DFT results

1. tetragonal Ga1 Re1 W3 [P4/nmm]: r2SCAN volume per atom 15.3 A^3/atom
2. Ba4Pb2Ga3Ta3O18 [Imm2]: r2SCAN compression modulus 165 GPa
3. CaAuC3 [P-3m1]: r2SCAN E<sub>form</sub> -0.28 eV per atom
4. orthorhombic As1 Ce2 O2 [Pnma]: r2SCAN (remark: the magnetic order is undecided) magnetic moment per atom 0.20 μB/atom
5. tetragonal Pd1 Se3 Si1 [P4/m]: rev-vdW-DF2 magnetic moment per atom 0.00 μB/atom
6. orthorhombic Al7 O48 Ta16 Ti1 [Fmm2]: r2SCAN (remark: the magnetic order is undecided) magnetic moment per atom 0.01 μB/atom
7. ScMg2Ni [Cmcm]: r2SCAN shear elastic modulus 24 GPa, Young's modulus 63 GPa
8. triclinic Ir3 O7 [P-1], (001) facet, slab: large: r2SCAN DFT-r2SCAN H<sub>2</sub>O adsorption energy -0.20 eV